Computed values

the exit-channel complex of the gas-phase NbF5 + AlH3 → NbHF4 + AlH2F ligand exchange (total electron spin 0) was studied in ωB97X-D3(BJ), where its Mayer bond order of the additional F–Al bond between the two reactants equals 0.70 and its sum of Hirshfeld atomic charges Σq over the fragment from reactant 1 equals -0.21 e. Within r2SCAN+rVV10, a single Ru adatom on Rh(111) under 3% of biaxial compression (remark: this method missed its lab check on metal adatoms; the slab's magnetism may be an artefact) is found to have an adsorption energy relative to the free atom (negative = bound) of -4.521 eV. Within r2SCAN on r2SCAN+rVV10 geometries, intact adsorbed SiMe3F on bare Ru(0001) (coverage 0.99 per nm²) (remark: at best metastable, as a reacted form is lower) is found to have an adsorbate-modified work function of 4.04 eV. the gas-phase reaction NbCl5(CO) → NbCl5 + CO was studied in PBE0-D3(BJ) (remark: not checked against measurements), where its enthalpy of bond dissociation at 298 K equals 36.6 kJ/mol and its entropy change of the reaction at 298 K and 1 bar equals 143 J/(mol K). the gas-phase dissociative electron attachment e⁻ + MoSF → MoS⁻ + F was studied in B2GP-PLYP-D3(BJ)//ωB97X-D3(BJ) (remark: not checked against measurements), where its 0 K thermochemical threshold energy equals 4.21 eV. Al0.83Sc0.17N:Gd (16.7 cat%), layered hexagonal structure with the layers fixed flat (fully relaxed Al32Sc8Gd8N48 supercell, one special quasi-random structure) was studied in HSE06 on r2SCAN+rVV10 geometries (remark: not checked against measurements), where its energy relative to the wurtzite phase equals 171.0 meV per formula unit. Within harmonic transition-state theory on optB88-vdW//rev-vdW-DF2, Ta(NH2)Cl2* → Ta(HCl)(NH)Cl* on the N-terminated ε-TaN(10-11) surface (remark: the same calculation in rev-vdW-DF2 missed its lab check on barriers) is found to have a log₁₀ of the forward rate constant kf (s⁻¹) at 200 °C of -11.6, a log₁₀ of the forward rate constant kf (s⁻¹) at 300 °C of -7.1, a log₁₀ of the forward rate constant kf (s⁻¹) at 400 °C of -4.0 and a log10(k_−1/s⁻¹), reverse step, T = 300 °C of 4.6. RbCu4S3 (P4/mmm) (r2SCAN-optimized geometry) was studied in LAK + Boltzmann transport with a constant mean free path (remark: the same calculation in r2SCAN missed its lab check; so anisotropic that a polycrystal's value can lie far from the mean), where its 295 K ordinary Hall coeff. (low field, B along a, − for electrons, + for holes) equals 10.8 ×10⁻¹⁰ m³/C, its RH (ordinary, B → 0, B ∥ c, T = 295 K, negative if electron-like) equals 7.33 ×10⁻¹⁰ m³/C and its ordinary ⟨RH⟩ (295 K, B → 0, orientation average) equals 9.66 ×10⁻¹⁰ m³/C. Within GGA-PBEsol, the (430) symmetric tilt boundary with a Σ25 misorientation about [001] in BCC niobium (remark: not checked against measurements; the work of separation may be too high; may not be converged; may depend on the cell's size) is found to have a work of separation (W_sep) of 4.09 J/m^2. Within LAK on r2SCAN geometries, 3C-SiC (F-43m) with Ga on 1.56% of the Si sites (7.6×10²⁰ cm⁻³) (periodic array of neutral dopants, at the undoped r2SCAN lattice, no spin-orbit coupling) (remark: not checked against measurements) is found to have a doping-induced shift of the lowest sublevel of the split valence band edge of -0.289 eV, a spectral weight (SW) of the lowest of the levels split from the top of the valence band of 20 %, a dopant-induced energy shift of the second-lowest-lying state split from the valence-band edge of 0.118 eV and a spectral weight of the second-lowest sublevel of the split valence band edge of 79 %. Within r2SCAN+rVV10//rev-vdW-DF2, adsorbed CH2C(CH)CH2 on Mo(111) (remark: the same calculation in rev-vdW-DF2 missed its lab check) is found to have a reaction energy of formation from gaseous CH4 and gaseous H2 of 3.09 eV. Within r2SCAN+rVV10//rev-vdW-DF2, the reaction Ir(CH2CCH2)* → Ir* + CH2CCH2* on Si-terminated IrSi(011) (axes b < a < c) (remark: the same calculation in rev-vdW-DF2 missed its lab check; DFT didn't follow the whole path) is found to have an Ea from the adsorbed reactant of 1.06 eV. Within ωB97M-V//ωB97X-D3(BJ), the ReO2(OH)⁻ + O dissociation channel of isolated ReO3(OH)⁻ (remark: not checked against measurements) is found to have an E_diss at 0 K of 5.46 eV. Within PBE0-D3(BJ)//ωB97X-D3(BJ), gaseous Si3H8 (name: trisilane) is found to have a first vertical ionization energy of 9.84 eV and an adiabatic ionization energy of 9.03 eV. Al on Zn's site next to interstitial O in InGaZnO4 (P2/m) (Ga and Zn ordered in rows, charge 0, spin 1/2, about C1 symmetry, nucleus: O with 1 Al at 1.82 Å, 1 Ga at 1.82 Å, 1 O at 2.05 Å and 1 Zn at 2.24 Å, part of the defect, 2.05 Å from the atom with the most spin) was studied in DD-PBE0 on HSE06 geometries (remark: this charge is never the stable one), where its isotropic ¹⁷O hyperfine constant A_iso equals -82.5 MHz, its ¹⁷O dipolar hyperfine coupling T (A∥ = a_iso + 2T) equals -71.0 MHz and its site spin magnetisation (Voronoi-cell integration) equals 0.427 electrons. Within r2SCAN+rVV10, regular In-O bonding site near the all-amorphous interface of Al2O3 on InGaZnO4 (2.0 Å into the amorphous InGaZnO4 from interface 1, total charge 0, reaction: In-O + NH3 → In-NH2 + H-O) (remark: one path at one site in one model; the bonds that change differ from those named; an end point may not be fully relaxed; the path dips below its end; not checked against measurements) is found to have a reaction energy of 0.38 eV. ScGe2 (Cmcm) was studied in GGA-PBEsol (remark: not checked against measurements), where its Fermi surface area (both spin channels included) equals 24.5 Å⁻², its ⟨vF⟩ equals 7.90 ×10⁵ m/s and its g(EF), electronic density of states per atom at the Fermi level equals 0.374 states/(eV atom). An O atom (bonded to 3 In and 1 Zn; 3.56 Å from the defect) at interstitial H (charge -1; as a hydroxyl; nearest metals In at 2.6 Å, Zn at 2.7 Å, In at 2.7 Å, In at 2.7 Å and Zn at 2.8 Å) in indium zinc oxide (amorphous, 2 In per 1 Zn) was studied in HSE06 on r2SCAN geometries (remark: such values missed their lab check; a learned potential made the glass; it may ionize in a larger cell; metals trap two of the electrons, and in HSE06 such forms are almost never as stable as charge +1), where its ¹⁷O quadrupole coupling C_Q (eQV_zz/h) equals -1.81 MHz. the SiO adsorbate on a tetragonal MoSi2(112) slab with Si termination and a pre-existing O adlayer of 14.5 atoms nm⁻² (1.24 nm² surface supercell) was studied in rev-vdW-DF2 (remark: the surface itself rearranges; the layer rearranges into a higher form than its reference, and a lower one may exist; the layer has a lower arrangement that the search missed; may include a further rebuilding of the surface), where its shortest O-Si distance (adsorbate O, surface Si) equals 1.67 Å, its shortest bond from adsorbate Si to surface Si equals 2.41 Å, its shortest Si-Mo distance (adsorbate Si, surface Mo) equals 2.79 Å and its intramolecular O–Si bond length of the adsorbed species equals 1.69 Å. A Zn interstitial defect in c-BN (charge state +2, free-carrier scattering neglected) was studied in HSE06 (partly with r2SCAN force constants) + T-matrix and Boltzmann transport (remark: the same calculation in r2SCAN missed its lab check on dopants that give free carriers; the defect's scattering is probably a little low; rough, as it's largely extrapolated to long waves; from a small supercell, whose images affect the defect strongly), where its 300 K lattice thermal conductivity at a defect density of 1E21 cm-3 equals 80.5 W/m-K. Within optB88-vdW//PBE0-D3(BJ), the gas-phase reaction Zn(C2H5)(acac) → Zn(C2H5) + acac (acac: acetylacetonate) (remark: not checked against measurements) is found to have a reaction enthalpy at 298 K of 373.1 kJ/mol. solid Al(C9H18NO)(C7H13N)H2 (C9H18NO has SMILES CC1(C)CCCC(C)(C)N1[O-], C7H13N has SMILES C1CN2CCC1CC2) (P21/m molecular crystal with 2 formula units in the primitive unit cell) was studied in r2SCAN+rVV10//rev-vdW-DF2 (remark: the same calculation in rev-vdW-DF2 missed its lab check on differences between like compounds), where its static sublimation energy without vibrational contributions equals 132.6 kJ/mol and its sublimation enthalpy at 298 K, estimated as the static lattice energy magnitude minus 2RT equals 127.7 kJ/mol. Within HISS, V_N defect in the interface region of Si4O5N2 on Si(001) (0.6 Å into the Si from interface 1, at a site bonded to 3 Si, Fermi level at the VBM of Si, against N2 molecules) (remark: one site in one model; the carrier is trapped on other atoms nearby; not checked against measurements) is found to have a formation energy of the defect with charge q = 0 of 3.14 eV. one Ne atom on free-standing graphene with a ten-atom hole (two fused rings) whose 8 rim atoms each carry one H (in the physisorbed state) was studied in r2SCAN+rVV10, where its distance from the midplane of the sheet equals 1.72 Å, its in-plane offset d∥ relative to the defect center equals 0.04 Å, its AIM atomic charge q(Ne) equals -0.01 e, its minimum guest-to-sheet neon–hydrogen distance r_min equals 2.76 Å, its minimum guest-to-sheet neon–carbon distance r_min equals 3.55 Å and its largest shift in position of a sheet atom equals 0.07 Å. Y–Ge co-doped polar o-phase ZrO2 (Pca2_1) with Y on 6.25% and Ge on 3.12% of cation sites, compensated by vacancies on 1.56% of O sites (fully relaxed (zero stress), one Zr29Y2GeO63 SQS realization, single ferroelectric domain, Voigt axes 1 ∥ long lattice vector and 3 ∥ P counted from fluorite) was studied in HSE (remark: not checked against measurements), where its piezoelectric charge constant d31 equals -2.3 pm/V, its piezoelectric charge constant d32 equals -2.7 pm/V, its piezoelectric charge constant d15 equals -0.1 pm/V and its piezoelectric charge constant d24 equals 10.5 pm/V. Within r2SCAN+rVV10, the etch step O3(g) → O (on 3 Mo) + O2 (near the surface, with no covalent bond to it) (O3 breaking its O-O bond) on monolayer MoS2, with one top S in 16 missing (surface unit cell of 1.40 nm²) is found to have a ZPVE correction to ΔE_rxn (product relative to separated reactants) of 0.04 eV. An N atom (in C6H18N3Sn; bonded to 2 C and Sn, and to Al of the surface) of reacted Sn(NMe2)4 (split into C6H18N3Sn (on Al and Ru) and C2H6N (on Al and Ru)) on bare RuAl (110) substrate (θ = 1.00 nm⁻²) was studied in RPBE ΔSCF on r2SCAN+rVV10 geometries (remark: not checked against measurements; other products may be lower), where its N 1s binding energy shift with respect to N bound to 2 C and one Sn in gas-phase TDMASn after adding the work function of the adsorbate-free surface equals -0.73 eV. Within transition-state theory on ωB97M-V//r2SCAN+rVV10, the ligand transfer F* + AlCl(CH3)2 → Cl* + AlF(CH3)2, which hands Cl to a top Al atom (originally bonded to 3 O and 3 F; already with 2 Cl in place of as many F) on fluorinated α-Al2O3(0001) with 15.3 F/nm² (surface unit cell of 1.37 nm²) (remark: r2SCAN+rVV10 missed its lab check on barriers; a lower path may exist; a surface atom is also pulled from its site; the products lie above the transition state) is found to have a log10 of the gas-surface reaction rate per open site in s⁻¹ at 1 Torr and 150 °C, gas phase as the initial state of -13.7, a log10 of the gas-surface reaction rate per open site in s⁻¹ at 1 Torr and 250 °C, gas phase as the initial state of -11.1, a log10 of the gas-surface reaction rate per open site in s⁻¹ at 1 Torr and 350 °C, gas phase as the initial state of -9.3, a log10 k_ads→TS (s⁻¹) at 150 °C, adsorbed state as reactant of -5.9, a log10 k_ads→TS (s⁻¹) at 250 °C, adsorbed state as reactant of -2.5 and a log10 k_ads→TS (s⁻¹) at 350 °C, adsorbed state as reactant of -0.2. Within PBE0-D3(BJ)//ωB97X-D3(BJ), the gas-phase abstraction ZrF4 + H → ZrF3 + HF (remark: the same calculation in ωB97M-V missed its lab check on transition metals' reaction enthalpies) is found to have an enthalpy of reaction at 298 K of 86.0 kJ/mol. An Ir interstitial defect in beta-Si3N4 (P63/m) (net spin moment: 2 μB for charge +1, 1 μB for charge 0) was studied in DD-r2SCAN, where its trap level Et − Ev (+1/0) equals 3.82 eV and its trap depth Ec − Et (+1/0) equals 3.13 eV. The reaction S-H* + HfCl4 → S-HfCl3* + HCl (first ligand exchange) on zinc-blende ZnS(110), with one H2S for each top Zn, a third of them split into SH and H (surface cell area 1.22 nm²) was studied in r2SCAN+rVV10, where its formed Hf-S bond length in the final state (FS) equals 2.52 Å. the surface reaction BF_ads + H_ads → HF_ads + B_ads on W(110) was studied in rev-vdW-DF2 (remark: this method missed its lab check; only an estimate, as no saddle converged), where its activation energy relative to the separately adsorbed reactants equals 2.51 eV.